DFT results

compound	symmetry	system	method	result
titanium trisulfide	Cmcm	(010)-plane biaxial strain: +1.5%, cell clamped out of plane	r2SCAN+D3(BJ)	mean distance to the nearest neighbour 2.247 Å; shortest distance from S to its first shell of neighbours 2.034 Å; longest distance from S to its first shell of neighbours 2.675 Å
platinum ditelluride	P-3m1	strained +0.75% in shear between [1-100] and [11-20]	r2SCAN meta-GGA	mean distance to the nearest neighbour 2.703 Å; shortest distance from Pt to its first shell of neighbours 2.703 Å; longest distance from Pt to its first shell of neighbours 2.710 Å
Hf2Ru	I4/mmm	on the lattice of Ti2Ru	r2SCAN meta-GGA	mean distance to the nearest neighbour 2.646 Å; mean distance from the Hf site to its 14 nearest neighbours 2.892 Å
WC-type niobium nitride	-	strained +3% in shear between [11-20] and [1-100]	DFT (PBEsol)	mean distance to the nearest neighbour 2.205 Å; shortest distance from N to its first shell of neighbours 2.205 Å; longest distance from N to its first shell of neighbours 2.228 Å
RuPdNi2	P4/mmm	on the lattice of MnPdNi2	r2SCAN meta-GGA	mean distance to the nearest neighbour 2.600 Å; mean distance from the Ru site to its 12 nearest neighbours 2.603 Å
ordered GaAs0.5Sb0.5	P4/nmm	in the In2AsSb lattice	r2SCAN meta-GGA	mean distance to the nearest neighbour 2.785 Å; mean distance from the Ga site to its 6 nearest neighbours 3.033 Å
intermetallic YTi3	Cmcm	in the ScTi3 lattice	r2SCAN meta-GGA	mean distance to the nearest neighbour 2.883 Å; mean distance from the Y site to its 12 nearest neighbours 3.011 Å
RbLiZrF6 (rubidium lithium zirconium fluoride)	P312	in the CsLiZrF6 lattice	r2SCAN meta-GGA	mean distance to the nearest neighbour 2.132 Å; mean distance from the Rb site to its 6 nearest neighbours 2.970 Å
Al	Fm-3m	-3.6% uniaxial strain along [111], other dimensions held	r2SCAN meta-GGA	mean distance to the nearest neighbour 2.757 Å; shortest distance from Al to its first shell of neighbours 2.757 Å; longest distance from Al to its first shell of neighbours 2.824 Å
intermetallic ScCu3	Fm-3m	in the ScZn3 lattice	r2SCAN meta-GGA	mean distance to the nearest neighbour 2.729 Å; mean distance from the Cu site to its 8 nearest neighbours 2.729 Å
HfZr2C2 (hafnium zirconium carbide)	R-3m	in the HfTi2C2 lattice	r2SCAN meta-GGA	mean distance to the nearest neighbour 2.205 Å; mean distance from the Zr site to its 3 nearest neighbours 2.193 Å
LaScN2 (lanthanum scandium nitride)	Cmmm	in the YScN2 lattice	r2SCAN meta-GGA	mean distance to the nearest neighbour 2.206 Å; mean distance from the La site to its 6 nearest neighbours 2.423 Å